Simulation summary

| formula | system | theory | remark | result |
|---|---|---|---|---|
| SiO2 on (110)-oriented Si0.75Ge0.25 strained to match the silicon lattice | Si atom (bonded to 4 O at 1.60 to 1.62 Å; 3.9 Å into the amorphous SiO2 from the interface) in a stack | HSE06 ΔSCF | atoms' shifts narrowly missed their lab check; one small model of the interface; the frozen core made Si's shifts 12% too large in test molecules; includes this model's interface dipole | core-level Si 2p binding-energy shift (relative to the mean line inside the Si0.75Ge0.25) 3.73 eV |
| α-quartz silica | Sn–O complex (Sn_{Si}–O_{i}), charge -2, atom: Si with 5 O at 1.68 to 1.81 Å, 1.8 Å from the defect | r2SCAN ΔSCF | such values missed their lab check; the frozen core may make Si's shifts 10 to 20% too large | core-level Si 2p binding-energy shift (relative to the perfect crystal) -2.82 eV; initial-state part of the Si 2p shift (relative to the perfect crystal) -2.46 eV; final-state (screening) part of the Si 2p shift (relative to the perfect crystal) -0.36 eV |
| SiO2 on a 4H-SiC(11-20) substrate | Si atom (bonded to 1 H at 1.48 Å and 3 C at 1.82 to 1.92 Å; 0.8 Å into the 4H-SiC from the interface) in a stack | PBEsol ΔSCF on HSE06 geometries | atoms' shifts narrowly missed their lab check; one small model of the interface; the frozen core made Si's shifts 12% too large in test molecules | core-level Si 2p binding-energy shift (relative to the mean line inside the 4H-SiC) -0.30 eV; initial-state part of the Si 2p shift (relative to the mean line inside the 4H-SiC) -0.54 eV; final-state (screening) part of the Si 2p shift (relative to the mean line inside the 4H-SiC) 0.24 eV |
| atomistic model 2 of SiO2 on the (001) surface of silicon | Si atom (bonded to 1 H at 1.48 Å and 4 O at 1.69 to 1.81 Å; bonded to the added H; 2.6 Å into the amorphous SiO2 from the interface) at interstitial H (charge -1; 3.8 Å into the amorphous SiO2 from the interface) in a stack | PBEsol ΔSCF on HSE06 geometries | atoms' shifts narrowly missed their lab check; one small model of the interface; the frozen core made Si's shifts 12% too large in test molecules; includes this model's interface dipole | core-level Si 2p binding-energy shift (relative to the mean line inside the Si without the defect) 2.09 eV; initial-state part of the Si 2p shift (relative to the mean line inside the Si without the defect) 0.17 eV; final-state (screening) part of the Si 2p shift (relative to the mean line inside the Si without the defect) 1.92 eV |